DFT results

Q: What does PBE give for InAl2N3 [Cmc2_1]?
A: The calculated minimum direct band gap is 2.305 eV.